PBEsol ΔSCF on r2SCAN+rVV10 geometries predicts that a surface Ge atom (bonded to Si and 3 Ge, and to W of the adsorbate; 1.7 Å below the adsorbate-free surface's top heavy atom) beside reacted WF6 (split into F5W (on Ge and Si) and F (on Si)) on bare Si0.5Ge0.5(100), with buckled dimers (p(2×2)) (coverage 0.82 per nm²) (remark: its lab check passed, but had no case like this; one random arrangement of the alloy; a 3p hole stands in for the 3d one; other products may be lower; less sure, as electrons probably drifted into a level that the hole pulls down) has a BE(Ge 3d5/2) relative to E_vac of the surface prior to adsorption (single-line experimental calibration) of 34.05 eV and an E_B(Ge 3d5/2) − E_B(substrate Ge 3d5/2) of 0.12 eV. rev-vdW-DF2 predicts that H2O* → OH* + H* on Ir(211) precovered with 1.6 hfac nm⁻² (1.82 nm² cell, hfac: hexafluoroacetylacetonate) has a TS O···H distance (bond cleavage) of 1.45 angstrom, an imaginary frequency of the transition state (magnitude, rigid slab) of 959 cm⁻¹, a q_Bader(ads) at the TS of -0.14 e and a zero-point energy correction to the forward activation energy of -0.20 eV. r2SCAN+rVV10//rev-vdW-DF2 predicts that the reaction H2* + Cl* → HCl* + H* on Al-terminated RuAl(100) precovered with 5.6 Cl per nm² (A = 1.07 nm²) (remark: the same calculation in rev-vdW-DF2 missed its lab check on clean surfaces' barriers; the search may have missed a lower arrangement of the layer; it binds differently on the clean surface; the clean surface's value is doubtful) has a transition-state energy relative to that on the clean surface, both referenced to the gas phase of 0.00 eV. DFT-HSE06 gives the Al_Hf-W_Hf complex in monoclinic HfO2 (P21/c) (most stable configuration of each charge state) (remark: the supercell may bias an open shell's anisotropy; not checked against measurements) a formation energy sensitivity to equibiaxial tensile strain in the (001) plane for the defect with charge 0, ∂E_form/∂ε of 289 meV/% and a strain derivative of the defect formation energy under uniaxial tension along [100], charge state 0 of 57 meV/%. HSE06 on r2SCAN geometries predicts that an O atom (bonded to 1 In and 2 Zn; 2.85 Å from the defect) at an O vacancy (charge 0; the missing O was bonded to 4 Zn; nearest metals Zn at 1.6 Å, Zn at 1.8 Å, Zn at 1.9 Å, Zn at 2.6 Å and Ga at 3.5 Å) in amorphous In-Ga-Zn oxide (In:Ga:Zn = 1:3:6) (remark: such values missed their lab check; a learned potential made the glass) has a ¹⁷O quadrupolar coupling constant C_Q of 5.12 MHz. DFT-r2SCAN predicts that an P atom occupying an Ta site in amorphous Ni50Ta50 (site-averaged) (remark: a learned potential made the glass) has a Bader charge on the P atom of -1.26 e, an atomic volume of P from Bader analysis of 16.9 Å^3, a local magnetic moment of P of 0 μB and a NN distance around P of 2.24 angstrom. rev-vdW-DF2 predicts that the band of the torsion of OH bonded to Si (mixed with the bend of OH bonded to Hf; one mode per cell) at the reacting site after the step O-Hf(C5H5)(NMe2)(OH)* + H2O → O-Hf(C5H5)(OH)2* + HNMe2 (earlier: HfCp(NMe2)3 binds at O-H and loses NMe2 as HNMe2, then H2O replaces the grafted group's NMe2 with OH, releasing HNMe2) on OH-terminated α-cristobalite SiO2(101) with 4.9 single Si-OH groups per nm² (simulation cell of 1.6 nm²) (remark: such values missed their lab check in r2SCAN+rVV10; the product may have lower forms) has a harmonic frequency ω of 748 cm⁻¹. r2SCAN on r2SCAN+rVV10 geometries predicts that an N atom (in a molecule with no bond to the surface; bonded to 2 H and C) of intact adsorbed aniline on Ru(0001) surface with a monolayer of hydrogen adsorbed at fcc hollow sites (surface coverage 0.99 nm⁻²) has an atoms-in-molecules (AIM) charge on N in the ground state of -1.30 e, a Bader charge on N in the core-hole state, including the charge of the hole of -1.33 e and a change in adsorbate Bader electron population from the ground state to the core-hole state (overestimates electron transfer) of 0.29. DFT-r2SCAN gives wurtzite ZnO with Cd on 8.33% of the cation sites ((0001) film at +3% biaxial strain, one quasi-random Zn44Cd4O48 cell, single domain) (remark: not checked against measurements) a piezoelectric stress coefficient e33 of 1.82 C/m², a piezoelectric stress coefficient e31 of -0.39 C/m², a piezoelectric stress coefficient e15 of -0.38 C/m² and an effective piezoelectric stress coefficient e31,f of a clamped film of -1.63 C/m². r2SCAN ΔSCF on r2SCAN+rVV10 geometries gives an F atom (in C5HF6O2; bonded to C; one of 6 alike) of reacted hexafluoroacetylacetone (enol) (split into C5HF6O2 (on Cu) and H (on O)) on bare Cu2O(111) (coverage 0.81 per nm²) (remark: not checked against measurements; another termination may be more stable; the surface is metastable, as it has a lower form; includes a rearrangement of the slab; other products may be lower; less sure, as electrons probably drifted into a level that the hole pulls down) a core-level F 1s binding-energy shift relative to F bonded to C in gaseous Hhfac, a mean over 6 such atoms of -1.46 eV and a final-state (screening) part of the F 1s shift (relative to F bonded to C in gaseous Hhfac, a mean over 6 such atoms) of -1.46 eV. DFT-r2SCAN gives an O atom (bonded to 2 In and 2 Zn; 2.70 Å from the defect) at interstitial H (charge -1; as H on metal; nearest metals Zn at 1.6 Å, Zn at 1.7 Å, In at 3.1 Å, In at 3.4 Å and Zn at 3.4 Å) in amorphous phase of In-Ga-Zn-O with 5:1:6 cation stoichiometry (remark: such values missed their lab check; a learned potential made the glass; usually not the lowest form at this charge; includes a lasting rearrangement of the glass) a ¹⁷O quadrupolar coupling constant C_Q of 4.59 MHz and a η_Q of 0.58. DFT-r2SCAN predicts that an O atom (bonded to 3 In and 1 Zn; 3.85 Å from the defect) at interstitial H (charge +1; as a hydroxyl; nearest metals Zn at 2.4 Å, In at 2.5 Å, Zn at 2.5 Å, In at 2.6 Å and Zn at 3.0 Å) in amorphous In-Zn-O with In:Zn = 1:3 (remark: such values missed their lab check; a learned potential made the glass; the sign means little, as η is near 1) has a ¹⁷O quadrupolar coupling constant C_Q of -1.80 MHz and a η_Q of 0.94.